Calculated properties

We ran r²SCAN ΔSCF on an O atom (neighbours Ga at 1.88 Å (which has 5 O), Zn at 1.93 Å (5 O), In at 2.13 Å (6 O)) in amorphous InGaZnO₄ (undefected host, quenched structure no. 7) (remark: not checked against measurements; a learned potential made the glass) and found that its O 1s XPS binding energy shift vs. the mean over O atoms in the defect-free film is -0.95 eV.
When an O atom (bonded to 1 Al at 1.71 Å and 1 In at 2.01 Å with an angle of 140°; 0.1 Å into the InAs from the interface) in a stack of Al₂O₃ on InAs(001) (In-term.) is calculated with HSE06 ΔSCF (remark: atoms' shifts narrowly missed their lab check; one small model of the interface; includes this model's interface dipole), the ΔEB(O 1s) referenced to the average line position inside the a-Al₂O₃ layer is -2.16 eV.
When an O atom (in C8H19MoN2O; bonded to H and Mo; accepting an H bond from O) of the adsorbed product of the step O-Mo(NtBu)2(NMe2)* + H2O → O-Mo(NtBu)2(OH)* + HNMe2 (earlier: Mo(NtBu)2(NMe2)2 binds at O-H and loses NMe2 as HNMe2) on α-cristobalite SiO2(101) with 4.9 single silanols per nm² (coverage 0.61 per nm²) is calculated with HSE06 ΔSCF on r²SCAN+rVV10 geometries (remark: not checked against measurements; the product may have lower forms), the ΔEB(O 1s) relative to O bound to 2 H in H₂O(g) is -2.18 eV.
We ran HSE06 ΔSCF on an O atom (bonded to 3 Zr at 2.09 to 2.20 Å; 3.2 Å from the defect's centre; 2.5 Å into the amorphous ZrO2 from the interface) at an O vacancy (charge +2; 0.3 Å into the amorphous Al2O3 from the interface) in a stack of amorphous ZrO₂ on an amorphous Al₂O₃ substrate (remark: atoms' shifts narrowly missed their lab check; one small model of the interface; includes a wider rearrangement of the stack; atoms move off their sites; the defect has rebonded away from its first site; not converged with the cell's size) and found that its O 1s BE shift vs. the same atom without the defect is 0.94 eV.
When interstitial oxygen neighboring the hydrogen interstitial in C-type Y₂O₃ (charge -1, atom: O with 4 Y at 2.18 to 2.31 Å and 1 O at 2.65 Å, 2.7 Å from the defect) is calculated with r²SCAN ΔSCF (remark: such values missed their lab check), the ΔEB(O 1s) relative to the perfect crystal is -0.47 eV, the initial-state term of ΔEB(O 1s) (defective minus perfect crystal) is -0.53 eV and the final-state term of the O 1s CLS (referenced to the defect-free bulk) is 0.06 eV.
We ran r²SCAN ΔSCF on an O atom (neighbours Zn at 1.91 Å (which has 4 O), Zn at 1.97 Å (3 O), In at 2.18 Å (5 O), In at 2.48 Å (6 O); 3.02 Å from the defect) at interstitial H (charge -1; as H on metal; nearest metals Zn at 1.6 Å, Zn at 1.8 Å, In at 2.6 Å, In at 2.8 Å and Zn at 3.2 Å) in amorphous indium zinc oxide with an atomic In:Zn ratio of 1:1 (remark: not checked against measurements; a learned potential made the glass; usually not the lowest form at this charge; includes a lasting rearrangement of the glass; without the cell's charged background, about 0.2 eV higher per unit of positive charge) and found that its O 1s XPS binding energy shift vs. the mean over O atoms in the defect-free film is 0.16 eV.
We ran r²SCAN ΔSCF on an O atom (neighbours Ga at 1.85 Å (which has 4 O), Ga at 1.87 Å (4 O), In at 2.05 Å (5 O)) in amorphous oxide with a metal composition of In:Ga:Zn = 2:2:1 (undefected host, quenched structure no. 8) (remark: not checked against measurements; a learned potential made the glass) and found that its O 1s XPS binding energy shift vs. the mean over O atoms in the defect-free film is 0.51 eV.
We ran r²SCAN ΔSCF on an O atom (neighbours Zn at 1.85 Å (which has 4 O), Zn at 1.86 Å (4 O), In at 2.02 Å (6 O); 3.45 Å from the defect) at an O vacancy (charge +2; the missing O was bonded to 4 Zn; nearest metals Zn at 2.4 Å, Zn at 2.5 Å, Zn at 2.6 Å, Zn at 2.6 Å and Zn at 3.3 Å) in amorphous indium zinc oxide with an atomic In:Zn ratio of 1:3 (remark: not checked against measurements; a learned potential made the glass; includes a lasting rearrangement of the glass; without the cell's charged background, about 0.2 eV higher per unit of positive charge) and found that its O 1s XPS binding energy shift vs. the mean over O atoms in the defect-free film is -0.57 eV.
We ran RPBE ΔSCF on r²SCAN+rVV10 geometries on an O atom (in CO; bonded to C; one of 2 alike) of reacted Cr(CO)6 (split into C4CrO4 (on Ir) and 2 × CO (on Ir)) on clean Ir(111) surface (adsorbate coverage of 0.98 per nm²) (remark: not checked against measurements; other products may be lower) and found that its ΔBE(O 1s) vs. O bonded to C in Cr(CO)₆(g) (adsorbate-free surface work function Φ added) is -2.28 eV.
We ran PBEsol ΔSCF on HSE06 geometries on an O atom (bonded to 1 Si at 1.60 Å and 1 Zr at 2.01 Å with an angle of 147°; 1.3 Å into the amorphous SiO2 from the interface) in a stack of m-ZrO₂(001)/a-SiO₂ heterostructure (remark: atoms' shifts narrowly missed their lab check; one small model of the interface; includes this model's interface dipole) and found that its O 1s photoemission peak shift on the binding-energy scale, measured from the mean position inside the monoclinic-phase ZrO₂ is 0.13 eV, its initial-state part of the O 1s shift (relative to the mean line inside the monoclinic ZrO2) is -0.73 eV and its final-state (screening) part of the O 1s shift (relative to the mean line inside the monoclinic ZrO2) is 0.86 eV.
We ran LAK ΔSCF on r²SCAN geometries on an O atom (neighbours Ga at 1.90 Å (which has 4 O), Zn at 1.90 Å (4 O), In at 2.10 Å (6 O), In at 2.47 Å (6 O)) in amorphous oxide with a metal composition of In:Ga:Zn = 1:2:1 (undefected host, quenched structure no. 3) (remark: not checked against measurements; a learned potential made the glass) and found that its O 1s XPS binding energy shift vs. the mean over O atoms in the defect-free film is -0.13 eV.
We ran PBEsol ΔSCF on HSE06 geometries on an O atom (bonded to 2 Si at 1.61 Å with an angle of 127°; 6.2 Å into the amorphous SiO2 from the interface) in a stack of a-SiO₂/β-Ga₂O₃(010) (remark: atoms' shifts narrowly missed their lab check; one small model of the interface; includes this model's interface dipole) and found that its O 1s XPS chemical shift from the mean line in the interior of the β-Ga₂O₃ layer is 0.76 eV, its initial-state part of the O 1s shift (relative to the mean line inside the β-Ga2O3) is -0.78 eV and its final-state (screening) part of the O 1s shift (relative to the mean line inside the β-Ga2O3) is 1.54 eV.
When an O atom (of a hydroxyl; neighbours Zn at 2.01 Å (which has 4 O), In at 2.29 Å (6 O), In at 2.40 Å (5 O); H at 0.993 Å; 0.99 Å from the defect) at interstitial H (charge +1; as a hydroxyl; nearest metals Zn at 2.3 Å, Zn at 2.3 Å, In at 2.6 Å, Ga at 2.8 Å and In at 3.0 Å) in amorphous oxide with a metal composition of In:Ga:Zn = 2:1:1 is calculated with HSE06 ΔSCF on r²SCAN geometries (remark: a learned potential made the glass; without the cell's charged background, about 0.2 eV higher per unit of positive charge), the O 1s XPS binding energy shift vs. the mean over O atoms in the defect-free film is 1.76 eV.
When an O atom (bonded to 1 Al at 1.87 Å, 2 Hf at 2.08 to 2.56 Å and 1 Ti at 2.08 Å; bonded to the added Al; 2.0 Å into the monoclinic HfO2(010) from the electrode's outer plane) at Al on N's site (2.4 Å into the monoclinic HfO2(010) from the electrode's outer plane) in a stack of m-phase HfO₂(010) film between TiN(001) contacts with 3.7 added oxygen atoms per square nanometer is calculated with LAK ΔSCF on r²SCAN geometries (remark: atoms' shifts narrowly missed their lab check; one small model of the interface; includes a wider rearrangement of the stack; atoms move off their sites; the shift's zero is unsure by a few tenths of an eV), the O 1s core-level shift relative to the mean binding energy 3 to 5.5 Å from the metal in defect-free monoclinic HfO₂(010) is 0.32 eV.
We ran HSE06 ΔSCF on an O atom (bonded to 2 Si at 1.62 to 1.72 Å with an angle of 151°; 1.7 Å from the defect's centre; 0.2 Å into the amorphous SiO2 from the Si/SiO2 interface at the channel's upper face) at a Si dangling bond (backed by two Si and one O) (charge -1; at the Si/SiO2 interface at the channel's upper face) in a stack of HfO2/nitrided SiO2 on Si(001) (remark: atoms' shifts narrowly missed their lab check; one small model of the interface) and found that its O 1s binding energy shift with respect to the average peak position within the amorphous SiO₂ on top of the channel without the defect is -1.94 eV.
When an O atom (in H2O4Ru; bonded to H and Ru, and to Si of the surface; one of 2 alike) of reacted RuO4 (split into Ru (on Si), 2 × OH (with H from the slab, on Si) and 2 × O (on Si)) on H-capped Si(111) with H bonded 1:1 to the top-layer Si atoms (adsorbate coverage of 0.87 per nm²) is calculated with PBEsol ΔSCF on r²SCAN+rVV10 geometries (remark: not checked against measurements; other products may be lower), the O 1s binding energy minus that of O bonded to Ru in gaseous RuO₄ is -1.86 eV.